Simulation summary

formula, space group, case, theory, remark, result
CdHgSTe, R3m, +1.5% shear strain between [1-100] and [0001], GGA-PBEsol, -, energy relative to the unstrained cell 0.238 meV/atom; shear stress 0.171 GPa
In2GaAlSe6, Cm, -, SevenNet-0 (machine-learned potential), without LO-TO splitting, highest zone-center phonon frequency 276 cm⁻¹